NaLiNb2O6 (R3), +1.2% (0001) biaxial strain by DFT-PBEsol => a-axis length 5.400 Å, lattice constant c 13.71 Å, crystal density 4.488 g/cm^3, ⟨dNN⟩ 1.963 Å, shortest Nb–X distance (X in the first shell) 1.888 Å, distance from niobium to the furthest atom in its first coordination sphere 2.113 Å
CrSSe (P3m1), -0.5% biaxial strain in the (0001) plane by rev-vdW-DF2 => a-axis length 3.374 Å, lattice constant c 22.11 Å, crystal density 4.967 g/cm^3, ⟨dNN⟩ 2.391 Å, shortest Cr–X distance (X in the first shell) 2.315 Å, distance from chromium to the furthest atom in its first coordination sphere 2.502 Å
ZnHgI4 (P-4m2) by PBE+D3(BJ) => a-axis length 4.256 Å, lattice constant c 12.52 Å, crystal density 5.666 g/cm^3, ⟨dNN⟩ 2.737 Å, shortest Zn–X distance (X in the first shell) 2.649 Å, distance from zinc to the furthest atom in its first coordination sphere 2.649 Å
CdZnS2 (P3m1) by DFT-PBEsol => a-axis length 3.937 Å, lattice constant c 6.532 Å, crystal density 4.581 g/cm^3, ⟨dNN⟩ 2.373 Å, minimum nearest-neighbour distance for Cd 2.485 Å
ThRh2 (P63/mmc), under 4.5 GPa pressure by DFT-r2SCAN => a-axis length 4.667 Å, lattice constant c 5.860 Å, crystal density 13.16 g/cm^3, ⟨dNN⟩ 2.773 Å, shortest Rh–X distance (X in the first shell) 2.694 Å, distance from rhodium to the furthest atom in its first coordination sphere 3.067 Å [experiment: ThRh2 (Ni2In type, P63/mmc) at ambient pressure: a = 4.629, c = 5.849 Å]
Sb4S3Se3 (Pm) by PBE+D3(BJ) => a-axis length 11.14 Å, lattice parameter b 3.914 Å, lattice constant c 11.40 Å, crystal density 5.483 g/cm^3, ⟨dNN⟩ 2.611 Å, β (conventional cell) 90.96 °
ZrWMo2S8 (Pmm2), [100] axis strained uniaxially by -1% by PBE+D3(BJ) => a-axis length 3.196 Å, lattice parameter b 12.00 Å, lattice constant c 5.650 Å, crystal density 5.544 g/cm^3, ⟨dNN⟩ 2.420 Å, shortest S–X distance (X in the first shell) 2.399 Å
LaLuO3 (C2/m), +0.75% uniaxial strain along [010] by DFT-PBE => a-axis length 13.38 Å, lattice parameter b 3.869 Å, lattice constant c 6.412 Å, crystal density 8.076 g/cm^3, ⟨dNN⟩ 2.252 Å, shortest Lu–X distance (X in the first shell) 2.106 Å
Nb3WO8 (C2/m), [010] axis strained uniaxially by +1.5% by DFT-PBEsol => a-axis length 9.847 Å, lattice parameter b 5.725 Å, lattice constant c 4.918 Å, crystal density 7.074 g/cm^3, ⟨dNN⟩ 2.000 Å, shortest O–X distance (X in the first shell) 1.968 Å
GaAlN2O8 (C2), -1.6% biaxial strain in the (001) plane by DFT-PBE => a-axis length 6.134 Å, lattice parameter b 6.353 Å, lattice constant c 6.699 Å, crystal density 3.215 g/cm^3, ⟨dNN⟩ 1.457 Å, shortest Ga–X distance (X in the first shell) 1.872 Å
SnSb2Te4 (I-4m2), under 4 GPa pressure by DFT-PBE => a-axis length 6.061 Å, lattice constant c 11.97 Å, crystal density 6.590 g/cm^3, ⟨dNN⟩ 3.004 Å, average nearest-neighbor distance at the 6-coordinate Sb site 3.030 Å [experiment: SnSb2Te4 (trigonal, R-3m) at ambient pressure: density = 6.493 g/cm³ (calculated from lattice parameters)]
Mo3ReS7Te (Cm) by PBE+D3(BJ) => a-axis length 25.44 Å, lattice parameter b 3.155 Å, lattice constant c 5.495 Å, crystal density 6.369 g/cm^3, ⟨dNN⟩ 2.420 Å, β (conventional cell) 102.4 °